Calculated properties

Calculations on thermal ALD of Ni on Ni(111) from Ni(CO)4, then O2, then NH3 (doses: 10 Pa for 2 s then 100 Pa for 10 s then 100 Pa for 10 s, with 5 s purges) with a mean-field microkinetic model on r²SCAN+rVV10//rev-vdW-DF2 (worse than guessing on published processes) (remark: this model missed its lab check; the model has no sink for the precursor's carbon, so any that stays limits growth; saturation is unsure, as dense layers rebuild the surface; unlimited, CVD-like growth from an endless supply of gas, with solid C favoured) yield a net areal density of Ni atoms added per cycle at 200 °C of 870 atoms/nm², a net areal density of Ni atoms added per cycle at 300 °C of 64000 atoms/nm² and a net areal density of Ni atoms added per cycle at 400 °C of 160000 atoms/nm².

Calculations on Ni(PF3)4/SiCl4/H2 thermal ALD of NiSi on Ni/Si-terminated NiSi(010), cell axes ordered b < a < c (doses: 10 Pa for 2 s then 100 Pa for 10 s then 100 Pa for 10 s, with 5 s purges) with a mean-field microkinetic model on r²SCAN+rVV10//rev-vdW-DF2 (worse than guessing on published processes) (remark: this model missed its lab check; no growth of NiSi; that may be false, as this functional puts deposition too far uphill) yield a net areal density of Ni atoms added per cycle at 400 °C of 0.00 atoms/nm² and a net areal density of Si atoms added per cycle at 400 °C of 0.0086 atoms/nm².

Calculations on the thermal ALD cycle Ni(CO)4 → purge → AlCl3 → purge → H2 → purge for NiAl on the Al/Ni-terminated (110) surface of NiAl (doses: 10 Pa for 2 s then 100 Pa for 10 s then 100 Pa for 10 s, with 5 s purges) with a mean-field microkinetic model on optB88-vdW//rev-vdW-DF2 (worse than guessing on published processes) (remark: this model missed its lab check; growth from the precursor alone may be false; the model has no sink for the precursor's carbon, so any that stays limits growth; unlimited, CVD-like growth from an endless supply of gas, off the film's composition, with solid C favoured) yield a net areal density of Ni atoms added per cycle at 100 °C of 19 atoms/nm², a net areal density of Al atoms added per cycle at 200 °C of 0.027 atoms/nm², a net areal density of Ni atoms added per cycle at 200 °C of 8400 atoms/nm², a net areal density of Al atoms added per cycle at 300 °C of 2.5 atoms/nm² and a net areal density of Ni atoms added per cycle at 300 °C of 170000 atoms/nm².